Simulation summary

Compound	Space group	System	Theory	Result	measured
tetragonal Ag2 Al1 Zn2	I4/mmm	-	PET-MAD-S 1.6 (machine-learned potential)	isotropic shear modulus μ (Hill approximation) 21.73 GPa; isotropic Young's modulus in the Voigt–Reuss–Hill (VRH) scheme 60.22 GPa; elastic modulus C11 143.8 GPa; elastic modulus C12 59.98 GPa; elastic modulus C13 66.45 GPa; elastic modulus C33 118.2 GPa	-
monoclinic As3 Nb3 P1 Sb2 Ta3	C2	-0.75% (001) biaxial strain	PET-MAD-S 1.6+D3(BJ) (machine-learned potential)	lowest zone-center optical phonon frequency (negative if imaginary) 84.18 cm⁻¹	-
orthorhombic Al1 As3 Ga3 P1	Pmm2	-	DFT-r2SCAN	lowest zone-center optical phonon frequency (negative if imaginary) 77.17 cm⁻¹; one-third of the trace of the high-frequency dielectric tensor 10.10; direction-averaged n(0) 3.177	-
rock-salt BaO	-	-	DFT-HSE06	calculated bandgap 3.3 eV	band gap 3.98 eV (NaCl structure, 2 K, direct, at X)
orthorhombic Cr1 Mg2 O8 S1	Amm2	-	DFT-PBEsol	aggregate shear-wave velocity VS 3.823 km/s; Debye temperature from elastic constants 556.9 K	-
rhombohedral Ca2 Pd3 Sn2	R3m	-	PET-OMAD-S (machine-learned potential)	elastic modulus C44 33.99 GPa; Poisson's ratio (Voigt–Reuss–Hill average) 0.327; polycrystalline longitudinal sound velocity 3.974 km/s; aggregate shear-wave velocity VS 2.015 km/s; Debye temperature from elastic constants 244.8 K	-
orthorhombic As1 Ga1 In4 P4	Imm2	-	HISS+SOC	calculated direct gap Eg,dir 1.534 eV	-
tetragonal Cs2 I4 Se1	I4/mmm	+1.2% (001) biaxial strain	DD-RSH-CAM	calculated direct gap Eg,dir 3.698 eV	-
Mg2Cd3S5	R-3m	-2% biaxial strain in the (10-10) plane	DFT-r2SCAN	E_strain 7.778 meV per atom; mean biaxial stress (tension positive) -3.324 GPa	-
Rb2Ag2SeTe	P-6m2	-3% biaxial strain in the (10-10) plane	DFT-HSE06	volume per atom 31 Å^3/atom	-
hexagonal Pt1 Si1 Ti1	P6_3mc	-	r2SCAN-L	DOS within ~0.2 eV of EF 0.340 states/eV per atom	-
hexagonal O1 Sc2	P6_3mc	-	MACE-MPA-0 (machine-learned potential)	volume per atom 16 Å^3/atom	-
monoclinic Ge1 Pd1 Se4	P2/m	-	optPBE-vdW	calculated bandgap 0.0 eV	-
Sc3CoNiPt	I4/mmm	-	PET-OMat-S (machine-learned potential)	isotropic shear modulus μ (Hill approximation) 38.40 GPa; isotropic Young's modulus in the Voigt–Reuss–Hill (VRH) scheme 103.8 GPa; highest Γ-point phonon frequency of the simulation cell 267.1 cm⁻¹; ΔH_mix relative to Sc3CoNi2 (P4/mmm) and Sc3CoPt2 (P4/mmm) -10.96 meV per atom; Poisson's ratio (Voigt–Reuss–Hill average) 0.351; polycrystalline longitudinal sound velocity 4.717 km/s	-
CaLaCeZn	I4/mmm	-	PET-OMat-S (machine-learned potential)	ΔHf 0.0 eV per atom	-
BaSnSeTe	Pmm2	-	DFT-HSE06	calculated density 5.115 g/cm3; mean NN distance 3.045 Å; lattice parameter a 4.546 Å; length of lattice vector b 6.448 Å; cell parameter along the c axis 5.124 Å; ⟨dNN⟩ (Ba site, 6-fold coordination) 3.373 Å	-